N₂O (nitrous oxide) (No. 62) by hybrid DFT (HSE06) → calculated band gap 7.52 eV
BeHgTe₂ (No. 122) by phonons at Γ and the response to a field (r²SCAN+rVV10) → static permittivity, as AMSET was given it 14.6, polar phonon's effective energy 13 meV
Ti₃GeO₈ (No. 10) by hybrid DFT (HSE06) → calculated least direct gap 3.26 eV, density 4.74 g/cm³, energy above competing phases 28 meV/atom
(101̄) Rb₂TeF₇ surface (No. 15) by DFT (r2SCAN) (remark: perhaps lowered by a distortion) → surface energy 0.12 J/m2
ZrHfN₂ (No. 166) by DFT (r2SCAN) → bulk modulus 270 GPa
GaZr₄P (No. 124) by r²SCAN with the coupling to phonons → Sommerfeld coefficient γ in r2SCAN, with any correction for spin-orbit coupling 10.60 mJ/(mol K²)
Mg2RuSi2 (C2/m) by DFT (r2SCAN) → shear modulus 47 GPa, Young's modulus 123 GPa
Zn2Si2AsP3 (C2) by TASK → calculated excess of the least direct gap over the band gap in TASK 0.03 eV